DFT results

Compound; Space group; System; Theory; Remark; Result
KBeAsO4; I-4; -; r²SCAN; -; formation energy per atom -2.1 eV/atom
ZrCoGa5; P4/mmm; (113)-oriented surface, NM calculation; r²SCAN+rVV10; -; workfunction 4.4 eV
Er2SiBr2; P-3m1; -; r²SCAN+rVV10; -; incompressibility 30 GPa
CaZr2Ir2; I4/mmm; (103)-oriented surface; r²SCAN; -; specific surface energy 1.5 J/m^2
A15 V3Sb; Pm-3n; (211)-oriented surface; r²SCAN; -; workfunction 4.0 eV
Cs3Ta(O2)4 (cesium tetraperoxotantalate(V)); I-42m; -; HSE06; -; calculated band gap 5.3 eV
Ga2Si2O7; C2/c; -; G0W0 with spin-orbit coupling; -; calculated band gap 7.4 eV
ThPdGa5; P4/mmm; -; r²SCAN; -; formation energy per atom -0.5 eV/atom
Sc6CN2; C2/m; (20-1)-oriented surface; r²SCAN; on (20−1), next to Sc; EFS(H2 dissociation, adjacent fragments, r²SCAN) -2.24 eV
triclinic nickel(II) metavanadate; -; -; r²SCAN+U; -; "Gibbs free energy of OH adsorption 2.58 eV; η_OER 1.35 V; ΔG(OH* → O*) 2.36 eV; absolute deviation of ΔG_O − ΔG_OH from 1.6 eV 0.76 eV"
K2(NO2)(NO3); P1; -; r²SCAN; -; "ρ_calc 2.07 g/cm3; E_compound − E_competing phases 18 meV atom⁻¹; cohesive energy (E_coh) 3.82 eV/atom"
Tl2Nb3Se6; R32; -; r²SCAN; -; net magnetization 0.0 Bohr magnetons per atom
Al2Se3 (dialuminum triselenide); Cc; -; r²SCAN; -; "shear modulus 24 GPa; Young's modulus (Y) 58 GPa"
ZrTi2O6; P1; -; r²SCAN; -; "self-trapped electron level depth 1.22 eV; self-trapping energy of the electron polaron 0.48 eV; self-trapping energy of a metal- or metalloid-centered electron polaron 0.48 eV"
ordered CdSe0.5S0.5; P-4m2; -; r²SCAN+rVV10; -; "shear modulus 15 GPa; Young's modulus (Y) 42 GPa"
Sr3Sb2Te2S4; R-3m; -; r²SCAN; -; "ρ_calc 4.57 g/cm3; E_compound − E_competing phases 37 meV atom⁻¹; cohesive energy (E_coh) 3.84 eV/atom"
Li2VO3; C2/m; -; r²SCAN; -; "max. atomic moment 0.74 μ_B; Js 0.00 T; energy change from FM to the most stable non-FM ordering -14 meV per magnetic atom"
BaHf4N6; C2/m; neutral N vacancy (V_N); r²SCAN; -; net moment change per monovacancy (ΔM_vac) 0.00 μ_B
Co5Ga; C2/m; interstitial F; r²SCAN; -; "binding energy Eb of one inserted F atom -0.39 eV; volume change on inserting one F atom 13.7 Å3; total magnetic moment of the cell with one extra F atom relative to the pristine cell 0.46 μ_B"
Ca2Pt2Si; Fdd2; -; r²SCAN; -; "shear modulus 39 GPa; Young's modulus (Y) 101 GPa"
Tl2Pb2Se3; C2/m; -; G0W0 from r²SCAN (with r²SCAN's spin-orbit coupling added); -; "calculated smallest direct gap from G0W0 with spin-orbit coupling 0.98 eV; smallest vertical gap minus band gap by single-shot GW including spin-orbit effects 0.30 eV"
Cu2SBr; I-42d; -; HSE06+D3; -; "ρ_calc 5.06 g/cm3; E_compound − E_competing phases 91 meV atom⁻¹"
Ag8Nb(BC4N4)7(CN)4; R3; -; r²SCAN; -; formation energy per atom 0.3 eV/atom
W3O8; Cmmm; -; r²SCAN; the magnetic order is undecided; "max. atomic moment 0.42 μ_B; Js 0.10 T; magnitude of the spin polarisation P at the Fermi energy 35 %; energy change from FM to the most stable non-FM ordering -1 meV per magnetic atom"
zinc orthosilicate-III; Pnma; face: (1 0 0); a search for surface states (r²SCAN); -; "calculated portion of the bandgap spanned by surface states 0.43 eV; calculated in-gap extent of occupied surface states above the bulk VBM 0.43 eV; calculated energy depth to which empty surface states extend into the bandgap 0.00 eV"
BaTeO3; P21/m; (001) surface; band alignment (HSE06, as a correction to r²SCAN); -; "HSE06 conduction band offset relative to cubic SiC 2.48 eV; Ev(cubic SiC) − Ev at the HSE06 level -0.81 eV; HSE06 barrier height min(Φe, Φh) from SiC (cubic) for the most stable surface orientation -0.81 eV"
CaMg11Al; C2/m; (041)-oriented surface; r²SCAN; -; workfunction 3.7 eV
ordered Mg0.25Cd0.75Te; Amm2; -; r²SCAN+rVV10; -; "hydrogenic donor ionization energy ED 18.8 meV; effective Bohr radius of a hydrogenic donor 40.3 Å; static relative permittivity εr screening a point charge 9.5"
CeZrIn6; P4/mmm; (111)-oriented surface; PBEsol; -; workfunction 3.8 eV
Y4SbS2; Cmcm; (012)-oriented surface; r²SCAN+rVV10; -; workfunction 3.6 eV
BaNiTeO6; P312; -; r²SCAN+U; -; "ρ_calc 5.40 g/cm3; E_compound − E_competing phases 14 meV atom⁻¹"
SmBr3; Cmcm; (023) surface; r²SCAN+rVV10; -; specific surface energy 0.2 J/m^2